compound; symmetry; system; method; remark; result
SrY2P; #166; -; MACE-MPA-0 (machine-learned potential); -; energy of formation -0.72 eV per atom
InGa2BP4; R3m; on the lattice of InGa2BAs4; GGA-PBEsol; -; lowest optical phonon at the zone centre (negative if imaginary) 55.29 cm⁻¹
Sc2AlGaN4; C2/m; +2.4% biaxial strain in the (001) plane; HSE; -; computed band gap 2.31 eV
ZrRuRhGa; #216; -; PET-OMat-S (machine-learned potential); without LO-TO splitting; top optical phonon 207 cm⁻¹